Simulation summary

1. Mg on Hf's site near the interface of amorphous HfO2 on amorphous InGaZn4O7, 0.7 Å into the amorphous HfO2 from interface 1, at a site bonded to 5 O: hybrid DFT (HSE06) (remark: one site in one model; this method missed its lab check) Fermi-contact term A$_{iso}$ for O-17, atom of highest spin density, q = +1 -39.6 MHz
2. interstitial O near the interface of amorphous HfO2 on amorphous Al2O3, 0.9 Å into the amorphous HfO2 from interface 1, bonded to 1 Hf + 1 O at charge +2, bonded to 2 Al + 1 Hf at charge -2: hybrid DFT (HSE06) (remark: one site in one model; this method missed its lab check) Fermi-contact term A$_{iso}$ for O-17, atom of highest spin density, q = +2 -42.9 MHz
3. Si-site Zn near the a-SiO$_2$/a-InGaZnO$_4$ interface, a-SiO$_2$ side, 2.1 Å from interface 2, site with 4 O nearest neighbors: hybrid DFT (HSE06) (remark: one site in one model; this method missed its lab check) Fermi-contact term A$_{iso}$ for O-17, atom of highest spin density, q = +1 -48.7 MHz
4. oxygen interstitial near the heterointerface of an amorphous HfO$_2$ film on amorphous InGa$_3$Zn$_2$O$_8$, a-HfO$_2$, 2.5 Å from interface 1, neighbours 2 Hf + 1 O at q = +2, 3 Hf + 1 Zn at q = -2: hybrid DFT (HSE06) (remark: one site in one model; the defect moves or rebonds away from this site; this method missed its lab check) Fermi-contact term A$_{iso}$ for O-17, atom of highest spin density, q = -1 -40.1 MHz
5. Al-site Zn near the a-Al$_2$O$_3$/a-InGaZn$_4$O$_7$ interface, a-Al$_2$O$_3$ side, 0.1 Å from interface 2, site with 4 O nearest neighbors: hybrid DFT (HSE06) (remark: one site in one model; this method missed its lab check) Fermi-contact term A$_{iso}$ for O-17, atom of highest spin density, q = 0 -52.1 MHz